YHBrCl (R3m, no. 160); r2SCAN+rVV10; formation energy -1.9 eV/atom
Ti3Ni2Rh2 (C2/m); r²SCAN; bulk modulus 191 GPa
Na₄Zr₅O₁₂ (P3̄m1, no. 164); r²SCAN; electron mass (in the ab plane) 0.68 m_e; electron mass (along c) 1.3 m_e
Ag₂Au₉Zn (P4/mmm, no. 123); r²SCAN; field gradient Vzz (Ag) 0.27 ×10²¹ V/m²; field gradient's asymmetry (Ag) 0.00; field gradient Vzz (Zn) -0.46 ×10²¹ V/m²; field gradient's asymmetry (Zn) 0.00; quadrupole coupling size (Zn) 1.37 MHz; highest NQR line (Zn) 0.411 MHz
Li₉V₅Si₂O₁₆ (P1̄, no. 2); r2SCAN+U; nearest neighbours (Si–O) 1.79 Å; nearest neighbours (V–O) 1.93 Å; nearest neighbours (Li–O) 2.01 Å
Li₂BiNpTe₄ (P2/m, no. 10); r2SCAN+rVV10; hole mass (at 19° from the normal to the bc plane) 1.1 m_e; hole mass (at 19° from c) 5.0 m_e; hole mass (along b) 5.9 m_e
Pu2Pd2In (P4/mbm); r²SCAN (remark: metallic, and in good metals electrons carry most of the heat); bulk over shear modulus 2.67; longitudinal sound speed 3.26 km/s; transverse sound speed 1.63 km/s; mean sound speed 1.83 km/s; Debye temperature 192 K; minimum lattice thermal conductivity 0.45 W/(m K)
Cs₄La₃CeTe₈ (R3̄m, no. 166); r2SCAN+rVV10; energy above hull 0.0 meV/atom; cohesive energy 4.25 eV/atom; density 5.13 g/cm³; formation energy with spin-orbit coupling -1.733 eV/atom
barium zincate (BaZnO₂) (Pna2₁, no. 33); r²SCAN; electrons per atom (filled shells, Ba 5p) 5.8; band centre from the valence band top (filled shells, Ba 5p) -11.09 eV; electrons per atom (filled shells, Zn 3d) 9.9; band centre from the valence band top (filled shells, Zn 3d) -4.48 eV; electrons per atom (filled shells, O 2p) 5.4; band centre from the valence band top (filled shells, O 2p) -1.69 eV
Gd₂GeB₂O₈ (Pbcn, no. 60); r²SCAN; electrons per atom (filled shells, Ge 4p) 1.0; band centre from the valence band top (filled shells, Ge 4p) -3.99 eV; electrons per atom (filled shells, B 2p) 1.0; band centre from the valence band top (filled shells, B 2p) -5.05 eV; electrons per atom (filled shells, O 2p) 4.9; band centre from the valence band top (filled shells, O 2p) -2.44 eV
NaSnBrF₂ (P2₁/m, no. 11); r²SCAN; nearest neighbours (Sn–F) 2.09 Å; nearest neighbours (Na–F) 2.31 Å; nearest neighbours (Na–Br) 2.98 Å
Sr₂CaS₃ (P3̄m1, no. 164); r2SCAN with spin–orbit coupling; valence split off energy 0.10 eV; valence spin splitting 0.00 meV; valence spin splitting coefficient α 0.00 eV Å; conduction spin splitting 0.00 meV; conduction spin splitting coefficient α 0.00 eV Å
Ag5VO4F2 (Amm2); r²SCAN; nearest neighbours (V–O) 1.72 Å; nearest neighbours (Ag–O) 2.12 Å; nearest neighbours (Ag–F) 2.38 Å
Li₂PbSiSeS₃ (Cm, no. 8); HSE; computed least direct gap 2.88 eV; computed band gap with spin-orbit coupling 1.92 eV; computed least direct gap with spin-orbit coupling 2.05 eV
Sr₂Ga₅Ge (Cmcm, no. 63); r²SCAN; mean Bader basin volume (Sr) 19.3 Å³; mean Bader basin volume (Ga) 22.3 Å³; mean Bader basin volume (Ge) 30.1 Å³
GdPd (Cmcm, no. 63); r²SCAN; mean Bader basin volume (Gd) 18.7 Å³; mean Bader basin volume (Pd) 27.0 Å³